Relaxed structures from a DFT study of C on Si's site near the interface of nitrided SiO2 on the polar faces of 4H-SiC

They can include metastable forms and reference structures, such as a clean host or a free molecule. Learned potentials proposed many of the starting structures, and made any amorphous part.

A periodic cell (C84H3N13O62Si121), relaxed in r2SCAN:
283
Lattice="11.0972 0 0 -0.4268 11.089 0 -0.4669 -0.38 26.8402" pbc="T T T"
C 8.015 0.707 0.548
C 2.085 2.071 0.674
C 6.379 6.511 0.74
C 3.328 7.281 0.68
C 0.26 7.936 0.659
C 10.171 2.923 0.795
N 5.039 1.376 0.927
C 1.25 5.055 0.86
N 8.404 8.784 0.876
N 5.435 9.565 0.859
N 2.485 10.246 0.924
N 10.576 10.969 0.88
N 7.128 3.603 0.965
N 4.228 4.285 0.965
N 9.28 5.823 1.007
Si 7.132 10.005 1.249
Si 1.615 0.331 1.329
Si 9.762 1.128 1.308
Si 5.062 7.849 1.271
Si 2.032 8.546 1.317
Si 10.081 9.282 1.271
Si 6.708 1.902 1.36
Si 3.794 2.591 1.358
Si 0.809 3.325 1.413
Si 8.811 4.132 1.424
Si 5.875 4.777 1.426
Si 2.978 5.513 1.423
Si 8.079 7.073 1.401
Si 4.17 10.757 1.358
Si -0.127 6.247 1.456
C 1.603 0.383 3.228
C 9.707 1.13 3.209
C 6.733 1.858 3.246
C 5.018 7.772 3.191
C 2.019 8.496 3.217
C 10.152 9.236 3.193
C 7.151 10.028 3.18
C 4.165 10.733 3.245
C 3.737 2.594 3.255
C 0.772 3.332 3.282
C 8.856 4.085 3.292
C 5.88 4.829 3.295
C 2.906 5.564 3.29
C -0.095 6.288 3.308
C 8.003 7.058 3.275
Si 8.86 10.484 3.838
Si 6.297 0.14 3.876
Si 3.308 0.871 3.884
Si 0.323 1.604 3.877
Si 8.43 2.352 3.888
Si 5.447 3.092 3.898
Si 2.475 3.83 3.91
Si 10.571 4.561 3.914
Si 7.579 5.328 3.917
Si 4.606 6.063 3.901
Si 1.613 6.788 3.902
Si 9.713 7.539 3.898
Si 6.72 8.297 3.857
Si 3.732 9.005 3.858
Si 0.745 9.741 3.858
C 8.847 10.481 5.748
C 6.286 0.14 5.779
C 3.299 0.876 5.781
C 0.311 1.61 5.771
C 8.423 2.353 5.781
C 5.442 3.097 5.787
C 2.457 3.838 5.795
C 10.56 4.572 5.796
C 7.569 5.327 5.799
C 4.591 6.066 5.79
C 1.598 6.794 5.794
C 9.699 7.54 5.787
C 6.705 8.285 5.767
C 3.721 9.006 5.768
C 0.738 9.74 5.762
Si 1.589 0.373 6.393
Si 9.699 1.112 6.39
Si 6.716 1.863 6.414
Si 3.735 2.604 6.409
Si 0.744 3.338 6.406
Si 8.843 4.087 6.405
Si 5.861 4.827 6.42
Si 2.884 5.567 6.414
Si -0.119 6.307 6.408
Si 7.988 7.053 6.415
Si 5.003 7.787 6.415
Si 2.015 8.517 6.416
Si 10.127 9.261 6.406
Si 7.138 10.001 6.403
Si 4.149 10.732 6.408
C 1.58 0.372 8.276
C 9.688 1.111 8.272
C 6.705 1.869 8.305
C 3.729 2.61 8.289
C 0.732 3.344 8.289
C 8.826 4.095 8.28
C 5.846 4.828 8.311
C 2.875 5.57 8.295
C -0.136 6.315 8.288
C 7.979 7.051 8.312
C 4.99 7.784 8.31
C 2.002 8.518 8.318
C 10.117 9.267 8.303
C 7.125 10 8.3
C 4.137 10.733 8.307
Si -0.122 -0.099 8.936
Si 7.983 0.635 8.935
Si 4.993 1.373 8.937
Si 2.028 2.087 8.888
Si 10.088 2.844 8.871
Si 7.128 3.6 8.938
Si 4.14 4.335 8.949
Si 1.159 5.103 8.895
Si 9.263 5.811 8.937
Si 6.268 6.554 8.948
Si 8.408 8.779 8.941
Si 5.416 9.502 8.946
Si 3.282 7.288 8.959
Si 0.286 8.03 8.954
Si 2.424 10.243 8.951
C 10.069 2.845 10.724
C -0.128 -0.087 10.846
C 7.974 0.642 10.835
C 4.977 1.376 10.833
C 2.026 2.08 10.751
C 7.124 3.607 10.835
C 1.149 5.119 10.76
C 9.255 5.81 10.844
C 6.259 6.555 10.847
C 8.398 8.788 10.838
C 5.399 9.494 10.849
C 4.131 4.339 10.86
C 3.262 7.283 10.87
C 0.261 8.03 10.867
C 2.405 10.24 10.863
Si 0.715 3.346 11.162
Si 6.684 1.882 11.446
Si 7.973 7.058 11.45
Si 1.569 0.405 11.504
Si 9.69 1.154 11.451
Si 3.686 2.61 11.463
Si 8.848 4.073 11.453
Si 5.848 4.832 11.488
Si 2.828 5.553 11.5
Si -0.141 6.29 11.502
Si 4.967 7.763 11.504
Si 1.963 8.511 11.496
Si 10.096 9.292 11.491
Si 7.103 10.009 11.463
Si 4.121 10.736 11.461
C 0.707 3.345 12.888
C 6.658 1.893 13.314
C 7.969 7.072 13.318
C 4.104 10.724 13.348
C 9.696 1.185 13.358
C 3.659 2.62 13.369
C 8.874 4.062 13.38
C 5.878 4.84 13.405
C 2.799 5.52 13.445
C 4.937 7.737 13.433
C 1.932 8.508 13.385
C 10.073 9.329 13.407
C 7.081 10.022 13.352
C 1.558 0.43 13.493
C -0.159 6.272 13.465
Si 6.218 0.17 13.946
Si 0.331 1.854 13.912
Si 2.188 3.749 13.901
Si -0.4 4.399 13.92
Si 7.634 5.345 13.944
Si 3.649 9.003 13.944
Si 3.297 0.897 14.002
Si 8.373 2.369 13.953
Si 5.391 3.13 13.991
Si 9.639 7.605 13.992
Si 6.667 8.279 13.986
Si 8.763 10.574 13.98
Si 4.528 5.974 14.075
Si 1.538 6.759 14.093
Si 0.673 9.767 14.089
C 0.713 3.314 15.21
H 6.678 8.275 15.467
O 3.573 0.967 15.629
O 8.329 2.198 15.595
O 7.913 5.483 15.561
O 3.434 8.987 15.569
O 8.492 10.762 15.619
N 6.236 0.406 15.683
N 5.322 3.089 15.747
O 4.541 5.685 15.72
N 9.438 7.817 15.711
N 0.665 9.474 15.849
N 1.591 6.851 15.87
Si 7.838 0.768 16.235
Si 4.992 1.454 16.294
H 0.702 3.289 16.3
Si 2.075 8.495 16.309
Si 8.938 6.35 16.467
Si 4.976 4.47 16.734
O 10.322 5.481 16.708
Si 10.396 8.835 16.753
Si 0.57 6.309 17.17
O 6.137 5.06 17.712
O 7.71 0.902 17.81
O 3.874 3.933 17.834
O 8.179 6.74 17.821
O -0.039 7.719 17.75
O 2.52 8.486 17.84
O 4.83 1.499 17.906
O 9.657 9.739 17.895
O 1.178 5.69 18.561
Si 6.89 6.163 18.601
O 0.271 0.686 18.823
Si 3.989 2.606 18.78
O 2.51 2.007 19.032
O 5.938 7.406 18.979
Si 9.877 10.614 19.244
Si 7.38 0.403 19.326
O 6.097 10.089 19.282
Si 2.415 8.86 19.393
O 2.041 10.429 19.478
Si 1.694 0.762 19.604
O 8.917 0.098 19.801
O 7.545 5.431 19.903
Si 5.499 8.698 19.858
Si 0.719 6.335 20.006
O 3.894 8.702 20.011
O 10.189 6.009 20.116
O 1.348 7.847 20.102
O 6.72 1.556 20.198
O 4.645 2.874 20.226
O -0.544 9.902 20.586
Si 8.851 5.465 20.828
O 1.349 0.905 21.197
O 1.285 5.607 21.326
O 6.07 8.437 21.347
Si 5.59 2.244 21.415
O 9.034 3.846 21.417
Si 0.122 10.727 21.839
C 8.158 3.012 21.895
O 6.925 3.3 21.895
O 8.598 6.334 22.131
O 7.566 10.429 22.111
O 5.65 0.809 22.194
O 8.626 1.944 22.436
Si 6.593 9.233 22.632
O 4.523 2.879 22.712
O 10.457 0.174 22.786
O 1.148 9.91 22.797
Si 1.503 5.607 22.921
Si 8.891 0.353 22.957
O 2.22 4.206 23.205
O 2.444 6.822 23.411
Si 7.837 6.695 23.499
O 7.458 8.242 23.53
Si 5.295 0.22 23.642
O 5.423 9.793 23.581
O 6.551 5.733 23.661
O 0.121 5.828 23.749
O 3.708 0.154 23.779
Si 3.531 3.473 23.82
Si 2.016 10.315 24.119
O 8.505 0.057 24.502
O 4.377 4.584 24.68
O 8.847 6.56 24.716
O 4.655 7.263 24.652
Si 5.395 5.819 24.791
Si 3.056 7.467 24.751
O 2.566 8.991 24.847
O 6.07 0.976 24.881
O 2.785 2.479 24.927
O 1.55 0.122 25.121
Si 10.286 5.983 25.066
O 0.04 2.198 25.184
O 8.328 2.369 25.327
Si 7.568 0.912 25.536
O 9.984 4.451 25.509
Si 1.54 1.676 25.612
Si 9.801 2.884 25.826
O 2.612 6.664 26.101
O -0.17 7.105 26.09
O 6.2 5.864 26.192
H 0.845 4.676 26.611

A periodic cell (C84H3N13O62Si121, charge +3, net moment 1 μB), relaxed in r2SCAN:
283
Lattice="11.0972 0 0 -0.4268 11.089 0 -0.4669 -0.38 26.8402" pbc="T T T"
C 8.004 0.677 0.586
C 2.059 2.041 0.697
C 3.308 7.276 0.669
C 0.224 7.925 0.666
C 10.144 2.912 0.781
C 6.358 6.503 0.758
N 5.027 1.363 0.923
C 1.232 5.042 0.85
N 8.392 8.771 0.891
N 5.426 9.554 0.869
N 2.47 10.236 0.931
N 10.565 10.957 0.897
N 7.115 3.591 0.96
N 4.211 4.267 0.973
N 9.266 5.811 1.001
Si 1.599 0.312 1.347
Si 9.751 1.115 1.315
Si 5.046 7.847 1.278
Si 2.012 8.543 1.313
Si 10.064 9.277 1.283
Si 7.122 9.989 1.264
Si 6.698 1.888 1.35
Si 3.779 2.572 1.355
Si 0.787 3.312 1.402
Si 8.796 4.119 1.413
Si 5.859 4.76 1.427
Si 2.963 5.499 1.409
Si 8.069 7.064 1.403
Si 4.159 10.746 1.351
Si -0.142 6.232 1.454
C 1.595 0.369 3.244
C 9.701 1.122 3.217
C 6.724 1.848 3.245
C 5.006 7.763 3.195
C 2.007 8.486 3.216
C 10.142 9.227 3.204
C 7.142 10.015 3.193
C 4.156 10.725 3.246
C 3.728 2.582 3.257
C 0.76 3.322 3.278
C 8.847 4.076 3.289
C 5.87 4.817 3.298
C 2.895 5.556 3.284
C -0.106 6.277 3.31
C 7.993 7.046 3.28
Si 8.849 10.479 3.844
Si 6.287 0.134 3.877
Si 3.299 0.863 3.887
Si 0.314 1.598 3.879
Si 8.419 2.346 3.885
Si 5.437 3.082 3.896
Si 2.465 3.822 3.901
Si 10.56 4.551 3.91
Si 7.57 5.318 3.914
Si 4.594 6.054 3.897
Si 1.602 6.779 3.898
Si 9.703 7.53 3.9
Si 6.711 8.29 3.861
Si 3.72 9.003 3.859
Si 0.733 9.735 3.866
C 6.285 0.134 5.781
C 3.3 0.869 5.785
C 0.311 1.603 5.774
C 8.422 2.346 5.781
C 5.441 3.09 5.788
C 2.456 3.831 5.79
C 10.559 4.563 5.795
C 7.567 5.319 5.799
C 4.589 6.059 5.789
C 1.597 6.787 5.793
C 9.697 7.532 5.79
C 6.703 8.277 5.771
C 3.719 9 5.77
C 0.737 9.732 5.768
C 8.846 10.474 5.752
Si 1.594 0.365 6.397
Si 9.702 1.103 6.391
Si 6.718 1.854 6.414
Si 3.739 2.595 6.409
Si 0.749 3.329 6.404
Si 8.847 4.077 6.403
Si 5.864 4.818 6.419
Si 2.888 5.557 6.411
Si -0.115 6.296 6.407
Si 7.99 7.042 6.416
Si 5.005 7.776 6.417
Si 2.019 8.506 6.421
Si 10.129 9.25 6.41
Si 7.139 9.991 6.405
Si 4.153 10.723 6.412
C 1.585 0.37 8.28
C 9.691 1.109 8.273
C 6.707 1.869 8.306
C 3.733 2.61 8.29
C 0.737 3.343 8.287
C 8.829 4.096 8.279
C 5.849 4.829 8.31
C 2.879 5.569 8.294
C -0.133 6.315 8.287
C 7.981 7.051 8.311
C 4.992 7.784 8.311
C 2.006 8.517 8.322
C 10.121 9.266 8.306
C 7.128 10.001 8.302
C 4.14 10.733 8.311
Si -0.112 -0.103 8.941
Si 7.991 0.631 8.94
Si 5.001 1.369 8.945
Si 2.039 2.082 8.895
Si 10.099 2.84 8.87
Si 7.136 3.597 8.94
Si 1.17 5.099 8.896
Si 9.272 5.809 8.938
Si 8.417 8.775 8.947
Si 4.15 4.331 8.953
Si 6.276 6.55 8.951
Si 3.292 7.283 8.965
Si 0.296 8.025 8.96
Si 5.425 9.497 8.954
Si 2.434 10.238 8.963
C 10.078 2.852 10.719
C -0.115 -0.082 10.844
C 7.981 0.649 10.835
C 4.985 1.381 10.838
C 2.039 2.081 10.756
C 7.132 3.615 10.833
C 1.157 5.125 10.757
C 9.265 5.82 10.837
C 6.268 6.562 10.846
C 8.409 8.796 10.839
C 4.14 4.345 10.86
C 3.272 7.287 10.871
C 0.272 8.033 10.867
C 5.408 9.499 10.854
C 2.417 10.245 10.873
Si 0.72 3.356 11.165
Si 1.578 0.413 11.523
Si 9.699 1.164 11.45
Si 6.688 1.895 11.454
Si 3.693 2.621 11.48
Si 8.855 4.089 11.45
Si 5.853 4.843 11.494
Si 2.832 5.56 11.507
Si -0.134 6.297 11.508
Si 7.979 7.069 11.454
Si 4.974 7.772 11.514
Si 1.971 8.516 11.509
Si 10.107 9.302 11.495
Si 7.11 10.02 11.473
Si 4.129 10.746 11.481
C 0.725 3.348 12.888
C 9.716 1.194 13.343
C 6.673 1.908 13.318
C 7.986 7.082 13.315
C 3.679 2.634 13.383
C 8.892 4.079 13.362
C 5.892 4.855 13.402
C 2.812 5.525 13.439
C 4.955 7.746 13.432
C 1.952 8.509 13.39
C 10.1 9.337 13.401
C 7.101 10.031 13.359
C 4.127 10.733 13.367
C 1.58 0.437 13.507
C -0.142 6.275 13.457
Si 0.344 1.864 13.921
Si 8.395 2.393 13.926
Si 2.198 3.761 13.913
Si -0.385 4.408 13.925
Si 7.645 5.358 13.942
Si 6.243 0.184 13.964
Si 3.319 0.912 14.026
Si 5.41 3.156 14.011
Si 9.659 7.614 13.985
Si 6.685 8.287 13.996
Si 3.665 9.008 13.957
Si 8.792 10.582 13.969
Si 4.535 5.989 14.074
Si 1.549 6.759 14.104
Si 0.697 9.769 14.106
C 0.721 3.324 15.215
H 6.693 8.282 15.476
O 3.627 0.995 15.646
O 8.382 2.248 15.562
O 7.914 5.484 15.557
O 3.457 8.976 15.578
O 8.547 10.787 15.607
N 6.297 0.445 15.706
O 4.526 5.707 15.711
N 9.469 7.818 15.693
N 5.363 3.138 15.772
N 1.604 6.826 15.873
N 0.7 9.459 15.855
Si 7.916 0.817 16.191
Si 5.045 1.494 16.304
H 0.705 3.299 16.303
Si 2.104 8.465 16.322
Si 8.954 6.354 16.446
O 10.324 5.472 16.693
Si 10.431 8.816 16.748
Si 4.983 4.53 16.756
Si 0.577 6.281 17.18
O -0.013 7.701 17.747
O 7.902 1.013 17.772
O 6.07 5.237 17.752
O 8.197 6.799 17.775
O 2.562 8.415 17.846
O 4.888 1.536 17.92
O 3.892 3.948 17.853
O 9.698 9.709 17.897
Si 6.801 6.468 18.502
O 1.129 5.659 18.595
O 5.902 7.815 18.588
Si 3.934 2.585 18.737
O 0.204 0.701 18.858
O 2.455 1.992 18.928
Si 7.581 0.476 19.233
O 5.95 10.494 19.295
Si 9.94 10.528 19.273
Si 2.406 8.866 19.376
O 1.971 10.422 19.359
Si 1.66 0.761 19.57
Si 5.479 8.952 19.676
O 8.93 -0.105 19.829
O 7.328 5.989 19.967
Si 0.648 6.352 20.017
O 3.904 8.855 19.996
O 7.321 1.901 20.108
O 10.087 6.08 20.087
O 1.365 7.834 20.101
O 4.555 2.732 20.225
O 8.55 3.759 20.392
O -0.468 9.868 20.619
C 7.522 3.039 20.669
Si 8.693 5.496 20.658
O 6.274 8.557 21.004
O 1.401 0.892 21.178
O 1.164 5.633 21.371
O 6.633 3.462 21.496
Si 5.167 2.569 21.691
Si 0.231 10.692 21.864
O 5.634 1.11 22.166
O 8.574 5.726 22.23
O 7.856 10.224 22.248
Si 6.701 9.117 22.435
O 1.342 9.896 22.74
O 4.221 3.18 22.81
O 10.638 0.049 22.928
O 8.492 1.645 22.903
Si 1.338 5.734 22.972
Si 9.073 0.132 23.229
O 7.295 7.89 23.239
O 5.453 9.791 23.2
O 1.936 4.315 23.441
O 2.375 6.887 23.421
Si 5.399 0.205 23.51
Si 7.738 6.376 23.451
O 3.818 0.209 23.741
O 6.416 5.478 23.708
O -0.042 6.041 23.743
Si 3.261 3.641 24.038
Si 2.139 10.345 24.088
O 4.648 7.256 24.633
O 8.668 6.473 24.747
Si 3.055 7.504 24.742
O 8.679 -0.258 24.767
O 6.2 0.767 24.814
Si 5.323 5.797 24.848
O 4.183 4.662 24.879
O 2.698 9.055 24.86
O 2.713 2.49 25.025
O 1.625 0.1 25.092
Si 10.151 5.992 25.08
O 0.014 2.116 25.194
O 8.367 2.21 25.278
O 9.983 4.411 25.455
Si 7.648 0.732 25.561
Si 1.494 1.612 25.653
Si 9.789 2.845 25.794
O 2.565 6.725 26.098
O -0.288 7.109 26.107
O 6.17 5.866 26.217
H 0.811 4.67 26.6

A periodic cell (C84H3N13O62Si121, charge +4), relaxed in r2SCAN:
283
Lattice="11.0972 0 0 -0.4268 11.089 0 -0.4669 -0.38 26.8402" pbc="T T T"
C 8.005 0.699 0.561
C 3.299 7.254 0.633
C 0.242 7.909 0.63
C 2.057 2.049 0.699
C 10.148 2.932 0.783
C 1.229 5.042 0.849
C 6.338 6.506 0.763
N 5.026 1.375 0.924
N 8.401 8.784 0.899
N 5.425 9.572 0.867
N 2.475 10.254 0.934
N 10.567 10.968 0.907
N 7.11 3.608 0.966
N 4.206 4.27 0.981
N 9.255 5.826 1
Si 7.126 10.024 1.242
Si 1.601 0.334 1.347
Si 9.738 1.14 1.296
Si 6.702 1.897 1.336
Si 5.051 7.884 1.29
Si 2.019 8.585 1.315
Si 10.064 9.305 1.283
Si 3.774 2.575 1.355
Si 0.784 3.314 1.403
Si 8.793 4.127 1.409
Si 5.849 4.76 1.441
Si 2.955 5.484 1.415
Si -0.146 6.223 1.45
Si 8.072 7.081 1.413
Si 4.163 10.771 1.352
C 1.598 0.376 3.246
C 9.706 1.13 3.212
C 6.726 1.858 3.241
C 5 7.771 3.19
C 2.015 8.487 3.202
C 10.149 9.229 3.204
C 7.145 10.024 3.184
C 4.159 10.735 3.246
C 3.729 2.588 3.259
C 0.762 3.329 3.281
C 8.847 4.085 3.288
C 5.868 4.823 3.306
C 2.895 5.56 3.285
C -0.106 6.284 3.303
C 7.988 7.054 3.283
Si 8.849 10.494 3.836
Si 6.29 0.147 3.873
Si 3.303 0.873 3.89
Si 0.315 1.608 3.877
Si 8.419 2.356 3.88
Si 5.437 3.087 3.898
Si 2.466 3.825 3.905
Si 10.561 4.555 3.909
Si 7.569 5.321 3.917
Si 4.592 6.059 3.9
Si 1.603 6.78 3.896
Si 9.706 7.532 3.9
Si 6.715 8.303 3.862
Si 3.726 9.019 3.865
Si 0.738 9.748 3.866
C 8.85 10.479 5.749
C 6.288 0.14 5.779
C 3.303 0.875 5.787
C 0.315 1.608 5.774
C 8.425 2.352 5.78
C 5.444 3.095 5.79
C 2.46 3.836 5.793
C 10.561 4.57 5.794
C 7.569 5.324 5.8
C 4.59 6.066 5.789
C 1.598 6.793 5.79
C 9.698 7.537 5.788
C 6.702 8.283 5.769
C 3.72 9.007 5.769
C 0.741 9.735 5.767
Si 1.597 0.373 6.395
Si 9.705 1.112 6.386
Si 6.72 1.861 6.412
Si 3.74 2.602 6.409
Si 0.751 3.337 6.402
Si 8.849 4.084 6.402
Si 5.864 4.824 6.418
Si 2.889 5.564 6.41
Si -0.114 6.301 6.405
Si 7.989 7.047 6.415
Si 5.004 7.783 6.417
Si 2.021 8.511 6.42
Si 10.13 9.255 6.406
Si 7.139 9.998 6.402
Si 4.154 10.73 6.412
C 1.589 0.374 8.28
C 9.695 1.114 8.272
C 6.71 1.874 8.306
C 3.736 2.615 8.292
C 0.741 3.348 8.287
C 8.833 4.101 8.28
C 5.852 4.834 8.309
C 2.881 5.574 8.293
C -0.13 6.32 8.286
C 7.984 7.057 8.31
C 4.995 7.79 8.311
C 2.009 8.522 8.321
C 10.124 9.27 8.303
C 7.131 10.006 8.3
C 4.144 10.738 8.31
Si -0.109 -0.1 8.939
Si 7.993 0.637 8.937
Si 5.005 1.373 8.944
Si 2.042 2.087 8.894
Si 10.103 2.845 8.868
Si 7.14 3.603 8.94
Si 1.173 5.104 8.895
Si 9.274 5.815 8.938
Si 8.419 8.78 8.945
Si 4.153 4.337 8.953
Si 6.279 6.556 8.951
Si 3.295 7.288 8.965
Si 0.299 8.029 8.959
Si 5.427 9.503 8.953
Si 2.438 10.242 8.962
C 10.077 2.86 10.721
C -0.113 -0.076 10.844
C 7.982 0.656 10.833
C 4.986 1.388 10.837
C 2.04 2.087 10.757
C 7.133 3.623 10.832
C 1.157 5.133 10.759
C 9.264 5.828 10.837
C 6.268 6.571 10.845
C 8.41 8.805 10.838
C 4.14 4.352 10.859
C 3.273 7.294 10.871
C 0.272 8.039 10.865
C 5.409 9.507 10.853
C 2.418 10.251 10.872
Si 0.721 3.365 11.165
Si 1.577 0.42 11.529
Si 9.698 1.172 11.451
Si 6.687 1.904 11.457
Si 3.694 2.63 11.482
Si 8.854 4.1 11.456
Si 5.852 4.853 11.497
Si 2.832 5.569 11.511
Si -0.137 6.306 11.514
Si 7.979 7.079 11.458
Si 4.973 7.781 11.518
Si 1.969 8.525 11.513
Si 10.108 9.309 11.5
Si 7.109 10.028 11.477
Si 4.129 10.754 11.486
C 0.723 3.354 12.89
C 9.717 1.199 13.341
C 6.674 1.915 13.318
C 7.987 7.092 13.317
C 3.679 2.642 13.381
C 8.892 4.086 13.365
C 5.893 4.864 13.4
C 2.812 5.532 13.439
C 4.956 7.754 13.432
C 1.952 8.513 13.391
C 10.102 9.343 13.402
C 7.102 10.039 13.358
C 4.13 10.74 13.37
C 1.581 0.441 13.51
C -0.144 6.281 13.459
Si 0.342 1.87 13.928
Si 8.395 2.401 13.934
Si 2.197 3.772 13.921
Si -0.387 4.419 13.937
Si 7.643 5.37 13.95
Si 6.246 0.195 13.977
Si 3.321 0.921 14.036
Si 5.411 3.168 14.02
Si 9.655 7.626 14.002
Si 6.684 8.297 14.004
Si 3.662 9.016 13.967
Si 8.794 10.587 13.972
Si 4.535 5.999 14.083
Si 1.544 6.767 14.113
Si 0.695 9.773 14.123
C 0.721 3.331 15.215
H 6.689 8.296 15.482
O 3.638 1.005 15.648
O 8.392 2.249 15.565
O 7.904 5.499 15.56
O 3.45 8.981 15.583
O 8.56 10.789 15.603
N 6.308 0.457 15.713
O 4.529 5.717 15.712
N 9.457 7.836 15.706
N 5.368 3.15 15.771
N 1.598 6.827 15.872
N 0.698 9.46 15.866
Si 7.933 0.817 16.203
Si 5.054 1.507 16.316
H 0.707 3.304 16.304
Si 2.103 8.462 16.338
Si 8.942 6.367 16.46
O 10.314 5.481 16.676
Si 4.977 4.539 16.765
Si 10.422 8.831 16.775
Si 0.568 6.28 17.182
O -0.019 7.699 17.75
O 7.957 0.991 17.777
O 3.86 3.956 17.826
O 6.066 5.228 17.764
O 8.183 6.8 17.789
O 4.896 1.566 17.924
O 2.572 8.373 17.854
O 9.706 9.722 17.931
Si 6.792 6.459 18.529
O 1.115 5.645 18.587
O 5.873 7.791 18.602
Si 3.907 2.599 18.727
O 0.155 0.729 18.916
O 2.441 1.967 18.881
Si 7.56 0.461 19.23
O 5.909 10.5 19.203
O 1.921 10.396 19.294
Si 9.911 10.537 19.328
Si 2.393 8.853 19.378
Si 1.647 0.749 19.56
Si 5.466 8.972 19.656
O 8.872 -0.157 19.877
O 7.249 1.897 20.047
O 7.332 5.968 19.985
Si 0.641 6.329 20.018
O 3.89 8.869 20.004
O 10.085 6.035 20.104
O 1.355 7.814 20.102
O 4.499 2.792 20.217
O 8.537 3.706 20.385
C 7.501 2.994 20.665
Si 8.691 5.43 20.665
O -0.462 9.895 20.659
O 6.327 8.657 20.953
O 1.481 0.879 21.177
O 1.18 5.6 21.36
O 6.619 3.429 21.492
Si 5.134 2.577 21.67
Si 0.247 10.73 21.894
O 5.519 1.089 22.103
O 8.576 5.619 22.248
Si 6.784 9.032 22.433
O 8.178 9.816 22.403
O 8.285 1.363 22.651
O 4.223 3.211 22.812
O 1.343 9.897 22.768
O -0.413 0.171 22.941
Si 1.35 5.711 22.955
Si 9.082 0.088 23.153
O 7.007 7.642 23.162
O 5.622 9.85 23.195
Si 7.704 6.254 23.447
O 2.405 6.852 23.403
Si 5.448 0.219 23.483
O 1.919 4.298 23.47
O -0.018 6.068 23.731
O 3.875 0.125 23.791
O 6.464 5.276 23.821
Si 3.256 3.621 24.041
Si 2.155 10.323 24.108
O 8.68 6.532 24.701
O 4.659 7.191 24.65
Si 3.074 7.476 24.715
O 8.723 -0.189 24.761
O 6.198 0.838 24.795
O 4.152 4.631 24.93
Si 5.328 5.723 24.866
O 2.674 9.005 24.888
O 2.721 2.457 25.019
Si 10.15 6.013 25.038
O 1.643 0.081 25.122
O 0.019 2.142 25.21
O 8.343 2.297 25.311
Si 7.669 0.799 25.491
O 9.991 4.451 25.461
Si 1.491 1.603 25.645
Si 9.783 2.873 25.784
O 2.578 6.69 26.105
O -0.279 7.153 26.092
O 6.16 5.863 26.252
H 0.807 4.662 26.598
